Calculated properties

* C<sub>20</sub>H<sub>20</sub>S<sub>2</sub> (space group P-1, #2), under 0.5 GPa: r2SCAN+D3(BJ) (remark: doubtful) m<sub>h</sub>* (harmonic average over directions) 2.756 mₑ
* Lu4InGaN2 (space group P-6m2), on the lattice of Y4InGaN2: PBEsol compression modulus 69 GPa
* cubic cesium lead tribromide (space group Pm-3m, #221), ε_[001] = -3%, uniaxial: PBEsol density ρ 4.882 g/cm³, average nearest-neighbour interatomic distance 3.134 Å, shortest center-to-vertex distance in the Cs coordination polyhedron 4.094 Å, longest center-to-vertex distance in the Cs coordination polyhedron 4.163 Å, mean transverse strain ε<sub>trans</sub> 0.358 % [measured: unstrained CsPbBr3 (orthorhombic, Pnma): density 4.86 g/cm³]
* In<sub>2</sub>Hf<sub>2</sub>C (space group R-3m, #166): r2SCAN density ρ 10.23 g/cm³, average nearest-neighbour interatomic distance 2.481 Å, cell parameter a 3.330 Å, lattice constant c 30.35 Å, mean distance between the hafnium site and the 3 closest atoms 2.270 Å
* CSn4 (space group I41/amd): vdW-DF3-opt2 (remark: doubtful) near-Fermi-level density of states (DOS, window half-width ≈ 0.2 eV) 0.307 states/eV per atom
* LaNiSnSi (space group Cmcm): PBEsol near-Fermi-level density of states (DOS, window half-width ≈ 0.2 eV) 0.404 states/eV per atom
* Ni<sub>2</sub>GeS<sub>4</sub> (space group Fd-3m, #227): PBEsol near-Fermi-level density of states (DOS, window half-width ≈ 0.4 eV) 0.653 states/eV per atom, c<sub>11</sub> 106.7 GPa, c<sub>12</sub> 96.48 GPa, c<sub>44</sub> 39.58 GPa
* HgSn<sub>4</sub>PbSe<sub>6</sub> (space group P2/m, #10): HSE06 near-Fermi-level density of states (DOS, window half-width ≈ 0.4 eV) 0.142 states/eV per atom
* ordered Sc<sub>0.25</sub>Ga<sub>0.25</sub>Al<sub>0.5</sub>N (space group P1, #1): AM05 (remark: doubtful: it includes the strain energy of another functional's geometry) E<sub>rel</sub> (reference: Pm ordering, 46% unlike pairs) -2.995 meV per atom
* Co<sub>7</sub>Hf (space group P-6m2, #187): MACE-MPA-0 (machine-learned potential) Voigt–Reuss–Hill shear modulus 61.23 GPa, Hill Young's modulus E<sub>H</sub> 165.4 GPa, c<sub>11</sub> 272.9 GPa, c<sub>12</sub> 162.8 GPa, c<sub>13</sub> 116.3 GPa, c<sub>33</sub> 322.0 GPa
* ordered Cu<sub>2</sub>HgSn<sub>0.5</sub>Ge<sub>0.5</sub>Se<sub>4</sub> (space group Amm2, #38), applied [010]–[100] shear of +0.75%: PBEsol calculated bandgap 0.00 eV
* Co2Ni (space group P-3m1): PBEsol magnetic moment 1.29 Bohr magnetons per atom